Calculated properties

HSE06-D3(BJ)//r2SCAN+rVV10 with a CCSD(T) cluster correction run on β-Si3N4(0001) with 6.0 Si-H and 6.0 NH per nm², etch step (*N)2(*NH)SiH + H2O(g) → (*N)(*NH)SiH(OH) + *NH (H2O breaking the Si-N back bond (to *N)), 1.50 nm² cell (remark: not checked against measurements) finished: binding energy of the reactant to the surface (negative if bound) = -0.35 eV, E_rxn (product minus isolated reactants) = 0.66 eV
r2SCAN+rVV10 run on β-ZrF4(-111) slab, ligand transfer F* + TiCl4 → Cl* + TiFCl3, which hands Cl to a top Zr atom (originally bonded to 6 F), surface unit cell of 1.80 nm² finished: Cl-Zr separation at the saddle point (bond formed in the reaction) = 2.40 Å, Ti-F separation at the saddle point (bond formed in the reaction) = 1.82 Å, r(Ti-Cl) at the TS, bond broken = 3.29 Å, r(F-Zr) at the TS, bond broken = 2.31 Å, lower limit of the imaginary vibrational frequency at the transition state = 17 cm^-1